crystal & symmetry & case & method & remark & γ_surf [J m⁻²] & measured \\
\hline
face-centered cubic Zr(001) & - & 4.5 Å thin film & EAM (force field) & - & 1.38 & Zr (α (hcp), P63/mmc): mean surface energy 1.9 J/m² \\
hexagonal Ni2Ge(10-10) & P6_3/mmc & 10.3 Å thin film & GGA-PBEsol & - & 1.86 & - \\
rhombohedral Ga3Al2As5(11-20) & R3m & 4.1 Å thin film & PBE+D3(BJ) & doubtful: it includes the strain energy of another functional's geometry & 0.74 & - \\
orthorhombic Si3C2Ge(110) & C222_1 & 13.6 Å thin film & PET-OMAD-S (machine-learned potential) & - & 1.46 & - \\